tetragonal CuAl₂AsSe₂ (I4̄m2)
functional: TASK
mean electron effective mass: 0.32 electron masses

orthorhombic BaSr₂MgTe₄ (Cmmm)
functional: PBEsol
mean electron effective mass: 0.36 electron masses